Computed values

crystal, space group, system, method, remark, result
an extra Au atom in amorphous As2Se3, -, Fermi level at mid-gap, HSE06 on r²SCAN geometries, the same calculation in r2SCAN missed its lab check; a learned potential made the glass; no lower charge was tried; the guest binds to a flaw of the glass in some cells, energetically favored charge state -1 e
an extra Na atom in amorphous Al2O3, -, Fermi level at mid-gap, r2SCAN meta-GGA, not checked against measurements; a learned potential made the glass, energetically favored charge state 1 e
one extra Li atom in organosilicate glass (SiCOH) with a 1:1 methyl:Si ratio, -, Fermi level at mid-gap, r2SCAN meta-GGA, not checked against measurements; the glass is a bond-switching model, energetically favored charge state 1 e
interstitial Ru in amorphous LaAlO₃, -, Fermi level at mid-gap, HSE06 on r²SCAN geometries, not checked against measurements; a learned potential made the glass, energetically favored charge state 2 e
an extra K atom in organosilicate glass (SiCOH) with one methyl group to three Si, -, Fermi level at mid-gap, DD-PBE0 on r²SCAN geometries, not checked against measurements; the glass is a bond-switching model, energetically favored charge state 1 e
interstitial Na in amorphous MgSiO₃, -, Fermi level at mid-gap, DD-PBE0 on r²SCAN geometries, not checked against measurements; a learned potential made the glass, energetically favored charge state 1 e
additional lanthanum atom in an a-C:H matrix with 36 atomic percent hydrogen, -, Fermi level at mid-gap, HSE06 on r²SCAN geometries, not checked against measurements; the glass is a bond-switching model; no lower charge was tried, energetically favored charge state 0.00 e
interstitial K in amorphous ZrO₂, -, Fermi level at mid-gap, PBEsol on r²SCAN geometries, not checked against measurements; a learned potential made the glass, energetically favored charge state 1 e
SiC, P63mc, "interstitial Na at the Si core of the basal 90° Shockley partial, 4H polytype, Burgers vector 1/3⟨1-100⟩, line along ⟨11-20⟩, glide plane (0001), core structure: glide set, with the double-period reconstruction, one defect per 12.3 Å of line", HSE06 on r²SCAN geometries, not checked against measurements, ground-state charge of the core-segregated defect with EF at the middle of the band gap 1 e; most stable charge state in the bulk with the Fermi level at mid-gap 1 e
an extra Li atom in amorphous InGaZnO4, -, Fermi level at mid-gap, r2SCAN meta-GGA, not checked against measurements; a learned potential made the glass, energetically favored charge state 1 e
an extra Mg atom in amorphous Al2SiO5, -, Fermi level at mid-gap, PBEsol on r²SCAN geometries, not checked against measurements; a learned potential made the glass, energetically favored charge state 2 e
excess Li atom dissolved in OSG (SiCOH) with 1 methyl : 3 Si, -, Fermi level at mid-gap, HSE06 on r²SCAN geometries, not checked against measurements; the glass is a bond-switching model, energetically favored charge state 1 e
an extra In atom in amorphous Ta2O5, -, Fermi level at mid-gap, r²SCAN+rVV10 on r²SCAN geometries, not checked against measurements; a learned potential made the glass, energetically favored charge state 3 e
Na_i in a-SiCN:H ([H] = 21 at.%), -, Fermi level at mid-gap, r2SCAN meta-GGA, "not checked against measurements; the glass is a bond-switching model; the cell was lower at charge 0, which isn't counted; the guest binds to a flaw of the glass in some cells", energetically favored charge state 1 e
interstitial Ru in amorphous Ta₃N₅, -, Fermi level at mid-gap, DD-PBE0 on r²SCAN geometries, not checked against measurements; a learned potential made the glass, energetically favored charge state 2 e
gallium monophosphide, F4̄3m, "germanium on the phosphorus site at the undissociated screw dislocation, Burgers vector 1/2⟨110⟩, line along ⟨110⟩, core structure: glide set, reconstructed with a double period, one defect per 15.4 Å of line", HSE06 on r²SCAN geometries, not checked against measurements, "ground-state charge of the core-segregated defect with EF at the middle of the band gap -1 e; most stable charge state in the bulk with the Fermi level at mid-gap -1 e; charge transition level ε(+1/-1) at the dislocation core, relative to the bulk VBM 0.73 eV; ε(0/-1) − E_VBM in the bulk 0.22 eV"